We ran vdW-DF3-opt1 on Ta₂Zr₂Se₇S (Pm, No. 6) (two solute atoms near each other) (remark: doubtful: it includes the strain energy of another functional's geometry) and found that its pair interaction energy (negative = attractive) is 0.013 eV.
We ran r2SCAN on AlFe9Si6 (P1) (middle pair) (remark: doubtful: the reference from which the result counts may be unsound) and found that its pair interaction energy (negative = attractive) is 0.861 eV.
When BiZn₃Y₃Cs₃Se₈ (P1, No. 1) (two solute atoms near each other) is calculated with r²SCAN+D3(BJ)-ATM (remark: doubtful), the pair interaction energy (negative = attractive) is -1.401 eV.
We ran PET-MAD-S 1.6 (machine-learned potential) on BeMg₇C₁₆ (Immm, No. 71) (two widely spaced dopants) and found that its pair interaction energy (negative = attractive) is 1.821 eV.
When Se18S8I (P1) (close pair) is calculated with rVV10, the pair interaction energy (negative = attractive) is -0.806 eV.
We ran HSE06 on PtNb₆B₇ (C2/c, No. 15) (two widely spaced dopants) (remark: doubtful: it includes the strain energy of another functional's geometry) and found that its pair interaction energy (negative = attractive) is 0.002 eV.
We ran HSE03 on Ag11AuSn4 (Pm) (far pair) (remark: doubtful: it includes the strain energy of another functional's geometry) and found that its pair interaction energy (negative = attractive) is 0.031 eV.
We ran PET-MAD-S 1.6 (machine-learned potential) on Co₂V₁₃Ti (Cm, No. 8) (two widely spaced dopants) (remark: doubtful: the cells may differ in a second way, such as a distortion that only some of them made, so their differences needn't come from the stated change) and found that its pair interaction energy (negative = attractive) is -0.358 eV.
We ran SOGGA on Zr6NiSi5 (C2/m) (close pair) (remark: doubtful: it includes the strain energy of another functional's geometry) and found that its pair interaction energy (negative = attractive) is 1.000 eV.
When InNiLa₃SbS₆ (P1, No. 1) (two solute atoms near each other) is calculated with HSE06 (remark: not the ground state; doubtful: it includes the strain energy of another functional's geometry), the pair interaction energy (negative = attractive) is -2.721 eV.
When Bi₁₀Sn₂Se₉O₁₂ (P1, No. 1) (two solute atoms near each other) is calculated with PBEsol (remark: doubtful: the cells may differ in a second way, such as a distortion that only some of them made, so their differences needn't come from the stated change), the pair interaction energy (negative = attractive) is -0.665 eV.
We ran r2SCAN on Hg₈TaZr₇ (C2/m, No. 12) (two widely spaced dopants) (remark: doubtful: the cell, or its vacuum, may be too small for this result) and found that its pair interaction energy (negative = attractive) is -0.027 eV.
When Al₁₆WPd₇ (Fmmm, No. 69) (two solute atoms near each other) is calculated with HSE06 (remark: doubtful: it includes the strain energy of another functional's geometry), the pair interaction energy (negative = attractive) is -0.755 eV.
When GaPt₁₀Ir₂Mn₃ (Pmm2, No. 25) (two solute atoms near each other) is calculated with LDA (remark: doubtful: it includes the strain energy of another functional's geometry), the pair interaction energy (negative = attractive) is -0.015 eV.
We ran TPSS on Al₂₁Si₂P₁₀As₉ (P1, No. 1) (middle dopant–dopant configuration) (remark: doubtful: it includes the strain energy of another functional's geometry) and found that its pair interaction energy (negative = attractive) is -0.080 eV.
We ran HSE06 on PbMo₇Nb₄Ti₄ (Cmmm, No. 65) (middle dopant–dopant configuration) (remark: doubtful: it includes the strain energy of another functional's geometry) and found that its pair interaction energy (negative = attractive) is 0.083 eV.
When Cu₃Pd₅AgY₉ (Cm, No. 8) (two solute atoms near each other) is calculated with PBEsol (remark: doubtful: the reference from which the result counts may be unsound), the pair interaction energy (negative = attractive) is -0.006 eV.
When Ga₄Pd₇CoSc₂Mg₂ (Imma, No. 74) (two widely spaced dopants) is calculated with PBEsol (remark: doubtful), the pair interaction energy (negative = attractive) is 0.114 eV.
We ran r2SCAN on Y₈SbB₁₈ (C2/m, No. 12) (two solute atoms near each other) (remark: doubtful) and found that its pair interaction energy (negative = attractive) is 0.026 eV.
We ran r2SCAN on Zr7SnNb2C4N6 (P1) (close pair) (remark: doubtful: the reference from which the result counts may be unsound) and found that its pair interaction energy (negative = attractive) is -0.089 eV.
We ran PET-OMat-S (machine-learned potential) on TaPd11Sn4 (Ama2) (far pair) and found that its pair interaction energy (negative = attractive) is -0.038 eV.
We ran GFN1-xTB (tight binding) on Ti8Nb2C7N (Pm) (middle pair) and found that its pair interaction energy (negative = attractive) is 0.035 eV.
We ran PET-OMat-S (machine-learned potential) on Al₁₉MgMo₄ (C2, No. 5) (two widely spaced dopants) and found that its pair interaction energy (negative = attractive) is 0.033 eV.
We ran rev-vdW-DF2 on Ru4SeCl9Br2 (P1) (middle pair) (remark: doubtful: it includes the strain energy of another functional's geometry) and found that its pair interaction energy (negative = attractive) is -0.036 eV.
When In₈PCAs₆ (Amm2, No. 38) (two widely spaced dopants) is calculated with GFN1-xTB (tight binding), the pair interaction energy (negative = attractive) is 0.131 eV.
We ran PBEsol on AlTi₈S₉ (R3m, No. 160) (two widely spaced dopants) (remark: doubtful: the cell, or its vacuum, may be too small for this result) and found that its pair interaction energy (negative = attractive) is -0.025 eV.
We ran GFN1-xTB (tight binding) on In6Al5GeP10Sb2 (Cm) (far pair) (remark: doubtful: it includes the strain energy of another functional's geometry) and found that its pair interaction energy (negative = attractive) is 0.830 eV.
We ran HSEsol on Ti17Sn (Cmme) (far pair) (remark: doubtful: it includes the strain energy of another functional's geometry) and found that its pair interaction energy (negative = attractive) is 0.089 eV.
When CdZn₁₁S₂Se₁₀ (R3, No. 146) (two widely spaced dopants) is calculated with vdW-DF-cx (remark: doubtful: it includes the strain energy of another functional's geometry), the pair interaction energy (negative = attractive) is 0.042 eV.
We ran PBEsol on In₅ZnAs₅Sb (C2, No. 5) (two solute atoms near each other) (remark: doubtful: the reference from which the result counts may be unsound) and found that its pair interaction energy (negative = attractive) is -0.026 eV.
We ran r2SCAN on Zn2Au10Ga9Sb9 (P3) (far pair) (remark: doubtful: the reference from which the result counts may be unsound) and found that its pair interaction energy (negative = attractive) is -0.195 eV.
When Co₆Ta₃AsP₅ (P31m, No. 157) (middle dopant–dopant configuration) is calculated with r²SCAN+rVV10 (remark: doubtful: it includes the strain energy of another functional's geometry), the pair interaction energy (negative = attractive) is -0.030 eV.